Computed values

1. Zr2AuZn in P4/mmm, (110) surface, 4.4 Å film: MVS work function 3.82 eV